First-principles data

With r²SCAN, we obtain for an O atom (bonded to 3 Ga; 3.55 Å from the defect) at an O vacancy holding one H (charge -1; as H on metal; the missing O was bonded to 1 Ga and 3 Zn; nearest metals Zn at 2.0 Å, Ga at 2.0 Å, In at 2.1 Å, Zn at 2.8 Å and Ga at 2.9 Å) in amorphous InGaZnO4 (cooled at 3 K/ps) (remark: such values missed their lab check; a learned potential made the glass; metals trap two of the electrons, and in HSE06 such forms are almost never as stable as charge +1) a ¹⁷O NMR quadrupolar coupling parameter C_Q of 5.39 MHz and a η (EFG) of 0.25. With HSE06 ΔSCF on r2SCAN+rVV10 geometries, we obtain for a C atom (in a molecule with no bond to the surface; bonded to 3 H and C; one of 2 alike) of intact adsorbed acetylacetone (enol) on non-crystalline SiO2 carrying 4.1 OH per nm² of surface (coverage 0.69 per nm²) (remark: its lab check passed, but had no case like this; one small patch, and a learned potential made the glass; the surface is metastable, as it has a lower form) a C 1s core ionization energy (relative to the vacuum level of the surface with no adsorbate, calibrated using one experimental peak) of 290.67 eV. With rev-vdW-DF2, we obtain for the decomposition of surface-bound HCOO to surface-bound HCO and oxygen adatom on Ru(10-15) (remark: not checked against measurements) a surface reaction energy ΔE, each adsorbate in its own cell of -0.19 eV. Calculations on a surface Hf atom (bonded to 6 O, and to N of the adsorbate; 1.7 Å below the adsorbate-free surface's top heavy atom; one of 2 alike) beside the adsorbed product of the step O-Hf(NEtMe)3* → O-Hf(NEtMe)(NMeCHMe)* + HNEtMe (earlier: Hf(NEtMe)4 binds at O-H and loses NEtMe as HNEtMe) on hydroxylated m-HfO2(-111) with terminal and bridging OH coverages of 2.3 and 2.3 nm⁻² (coverage 0.76 per nm²) with PBEsol ΔSCF on r2SCAN+rVV10 geometries (remark: its lab check passed, but had no case like this; its calibration, in a metal, may not carry over; the product may have lower forms; less sure, as electrons probably drifted into a level that the hole pulls down; less sure for a transition metal in a compound) yield a Hf 4f7/2 core ionization energy (relative to the vacuum level of the surface with no adsorbate, calibrated using one experimental peak) of 20.79 eV.